{"formula": "the gas-phase ion-pair formation e⁻ + SiF3(SMe) → SiF2(SMe)⁺ + F⁻ + e⁻", "xc": "PBE0-D3(BJ)//ωB97X-D3(BJ)", "remark": "not checked against measurements", "thermodynamic threshold (T = 0 K) [eV]": 10.98}
{"formula": "HCHO adsorbate on Rh(111)", "xc": "detailed balance with unit sticking on optB88-vdW//rev-vdW-DF2", "remark": "the same calculation in rev-vdW-DF2 missed its lab check on binding energies", "log10 k_des(200 °C) in s⁻¹": 6.2, "log10 k_des(300 °C) in s⁻¹": 8.1, "log10 k_des(400 °C) in s⁻¹": 9.4}
{"formula": "amorphous SiO2 with a surface OH density of 4.1 nm⁻²", "case": "etch step (*O)3SiF + PF3(g) → (*O)2SiF2 + *OPF2 (PF3 breaking the Si-O back bond), reacting Si: initial d(Si-F) = 1.58 Å, d(Si-O) = 1.60, 1.61, 1.63 Å, 1.63 Å bond broken, 1.45 nm² supercell", "xc": "RPBE//r2SCAN+rVV10", "remark": "r2SCAN+rVV10 missed its lab check on barriers; one patch of a glass that a learned potential made; one site of one small amorphous model; the reference surface relaxed to a lower form; the surface is metastable, as it has a lower form", "barrier height ΔE‡ above the adsorbed pre-reaction complex [eV]": 2.21, "transition state energy E_TS referenced to the free reactants [eV]": 2.50, "backward barrier [eV]": 3.20, "ΔE‡_overall (maximum of E_j − E_i with state j after state i) [eV]": 2.50}
{"formula": "the gas-phase dissociation Sb(SiMe3)3 → Sb(SiMe3)2 + SiMe3", "xc": "r2SCAN-D4//ωB97X-D3(BJ)", "remark": "not checked against measurements", "bond dissociation energy (BDE) at 0 K [eV]": 2.55}
{"formula": "a-InGaZnO (In:Ga:Zn = 3:1:2)", "case": "O atom (bonded to 2 In and 1 Ga; to 1 In, 1 Ga and 2 Zn without the defect; 2.12 Å from the defect) at an O vacancy holding two H (charge +2; as one H on metal and a hydroxyl; the missing O was bonded to 1 In, 1 Ga and 2 Zn; nearest metals Zn at 1.7 Å, Ga at 2.0 Å, Zn at 2.1 Å, In at 3.0 Å and Ga at 3.4 Å)", "xc": "DFT (r2SCAN)", "remark": "not checked against measurements; a learned potential made the glass; includes a lasting rearrangement of the glass; without the cell's charged background, about 0.2 eV higher per unit of positive charge; with the core hole its sign may differ", "initial-state O 1s core-level shift (CLS) from the mean O binding energy in the defect-free film [eV]": -0.33, "O 1s BE shift (initial state only, same atom, defective minus pristine) [eV]": -0.19}
{"formula": "amorphous In-Ga-Zn oxide (In:Ga:Zn = 3:1:1)", "case": "H atom (neighbours Ga at 1.67 Å (which has 4 O), In at 2.06 Å (5 O); nearest O at 2.52 and 2.64 Å) at an O vacancy holding one H (charge +1; as H on metal; the missing O was bonded to 3 In and 1 Ga; nearest metals Ga at 1.7 Å, In at 2.3 Å, In at 2.6 Å, In at 2.7 Å and In at 3.3 Å)", "xc": "HSE06 on r2SCAN geometries", "remark": "such values missed their lab check, which had only other elements; a learned potential made the glass", "²H QCC (C_Q) [MHz]": 0.056, "EFG asymmetry parameter η": 0.29}
{"formula": "pristine hexagonal La2O3(0001)", "case": "reaction La* + 3 HCOOH(g) → La vacancy holding 3 H + La(HCOO)3(g) at a top La atom (originally bonded to 6 O), 1.20 nm^2 surface supercell", "xc": "RPBE//r2SCAN+rVV10", "remark": "r2SCAN+rVV10 missed its lab check on which materials etch", "overall reaction energy, normalized per atom removed [eV]": -1.73}
{"formula": "Al at the Σ3 (111)[1-10] symmetric tilt grain boundary in fcc Cu", "case": "one solute atom per 0.66 nm²", "xc": "DFT-PBEsol", "remark": "the same calculation in r2SCAN missed its lab check", "energy change on moving the solute from a substitutional site in bulk Cu to the most stable segregation site [eV]": 0.00}
{"formula": "clean GaN(0001)-2×2 with Ga adatoms", "case": "band of the symmetric stretch of H bonded to two Ga (mixed with the antisymmetric stretch of H bonded to two Ga; one mode per cell) at the reacting site after the step H2O(g) → OH* + H* (at an adatom and the nearest rest atom (bare Ga and bare Ga)), supercell cross-section 1.0 nm²", "xc": "DFT-PBEsol", "remark": "the product may have lower forms", "harm. freq. [cm^-1]": 1023}
{"formula": "amorphous Al2O3 with 7.2 OH/nm²", "case": "reaction O-H* + Hf(NMe2)4 → O-Hf(NMe2)3* + HNMe2 (Hf(NMe2)4 = tetrakis(dimethylamido)hafnium) at a full inhibitor layer of butylphosphonic acid (bound by BuPO3H2 + OH* → PC4H10O3* + H2O; 5.4 per nm²), less one molecule per cell,, 1.11 nm² supercell, gas pressure 10 Pa", "xc": "transition-state theory on ωB97M-V//r2SCAN+rVV10", "remark": "not checked against measurements; from a constrained structure, not a true saddle; one patch of a glass that a learned potential made; the final products' energy is unknown; the reference layer relaxed to a lower form; the slab has a lower form; with estimated vibrations", "common logarithm of the net per-site reaction rate in s⁻¹ at 150 °C, competition from other reactions ignored": -57.7, "common logarithm of the net per-site reaction rate in s⁻¹ at 250 °C, competition from other reactions ignored": -47.7, "common logarithm of the net per-site reaction rate in s⁻¹ at 350 °C, competition from other reactions ignored": -40.9}
{"formula": "the aqueous cleavage of the Si-Br bond of SiH(SiH3)2-Br (a cluster model of silicon after a halogen's etch) by HF", "case": "3 further explicit waters, etchant at 1 mol/L, direct path with no adduct", "xc": "B3LYP-D4/C-PCM", "remark": "this method missed its lab check; rough, as its top isn't a saddle", "ΔG at 25 °C from the lower to the upper of the two points defining the ωB97M-V barrier [kJ/mol]": 33.6}
{"formula": "YAG (Y3Al5O12)", "sg": "Ia-3d", "case": "tungsten-on-yttrium substitution", "xc": "DFT (r2SCAN)", "remark": "the spin is unsure", "local magnetic moment on the W atom in charge state +1, within its PAW sphere [μB]": 1.75, "local magnetic moment on the W atom in charge state 0, within its PAW sphere [μB]": 0.90}